Computed values

According to GGA-PBEsol, In_Ca in double perovskite Ca₂CoTeO₆ (1 in 8) has a net μ_spin per cell of 11.07 μB and a largest local spin magnetic moment μ_spin of 2.386 μB. According to r2SCAN+rVV10, neutral Si_Ge (site 1 of 2) in Co7 Ge2 Pd1 Si2 (Pm) (24-atom cell) has a DOS within ~0.4 eV of E_F of 0.612 states/eV per atom, a spin polarization P close to the Fermi level of -40.74 %, a net μ_spin per cell of 11.55 μB and a largest local spin magnetic moment μ_spin of 1.288 μB. According to HSEsol, the (001) surface plane of Ni₄ZnO₅ (nickel zinc oxide) (Immm) (14.6 Å film) (remark: not the ground state; doubtful: this k-mesh is coarse for a metal) has an ionization potential (IP) of 5.2 eV. According to GGA-PBEsol, the (10-10) surface of Li3SmBi2 (P-3m1) (4.1 Å film) (remark: doubtful) has a DOS within ~0.2 eV of E_F of 1.898 states/eV per atom. At the r²SCAN level, intermetallic TiCu₂Al₄ (R3m) shows a mean atomic volume of 15 Å^3/atom. According to GGA-PBEsol, Ti_Zr (6-fold site) in Zr₁₀FeSb₅ (zirconium iron antimonide) (C2) (1 in 20) has a unit-cell edge length a of 12.30 Å, a cell length b of 11.03 Å, a c-axis lattice parameter of 5.435 Å, a doped-site bond distance d_avg, averaged over the 6 nearest neighbours of 2.780 Å and a volumetric strain based on volume per atom of -0.905 %. According to r2SCAN+D4, neutral Va_H (site 3 of 4) in AgCN₄H₄ (P-1) (40-atom cell) has a computed largest energy gap near the Fermi level of 2.054 eV and a computed E_LUMO − E_HOMO of 2.054 eV. At the r²SCAN level, neutral Ag_Zn in intermetallic LaAg₈Zn₄ (C2/m) (26-atom cell, from the pure elements) shows a ΔE_f of 0.3 eV. At the MS-B86bl level, the (010) surface plane of Ti₂NbVO₈ (titanium niobium vanadium oxide) (Imm2) (9.8 Å film) (remark: doubtful: it includes the strain energy of another functional's geometry) shows a γ_surf of 0.4 J m⁻². At the HISS level, neutral Oᵢ in intermetallic HfIrRh₂ (P4/mmm) (32-atom cell) shows a DOS within ~0.4 eV of E_F of 0.408 states/eV per atom. According to rev-vdW-DF2, neutral Seᵢ in Hf₃TiSe₈ (hafnium titanium selenide) (R-3m) (24-atom cell) (remark: doubtful: the cell, or its vacuum, may be too small for this result) has a DOS within ~0.4 eV of E_F of 0.179 states/eV per atom. According to MS-PBEl, the (10-10) surface plane of Y₃RuGa₃Ge₂ (yttrium ruthenium gallium germanide) (P-62m) (11.9 Å film) has a vacuum work function of 2.9 eV. At the HISS level, the (010) surface plane of Au₂Ag₆Sb (gold silver antimonide) (Immm) (13.0 Å film) (remark: doubtful: it includes the strain energy of another functional's geometry) shows a γ_surf of 0.9 J m⁻². According to AM05, intermetallic TiNbCo₆ (P-6m2) (remark: doubtful: the average over energy may be far from the value at the Fermi level itself, and can even change the other way) has a DOS within ~0.4 eV of E_F of 1.398 states/eV per atom. At the r2SCAN+D3(BJ)-ATM level, a nanosheet of Ga4 S2 Se1 Te1 (Pm) (2 layers) shows an energy of cleavage of 0.2 J m⁻². At the MS-PBEl level, the (010) surface of B5PAs2Sb2 (Imm2) (3.5 Å film) (remark: doubtful: it includes the strain energy of another functional's geometry) shows a γ_surf of 0.9 J m⁻².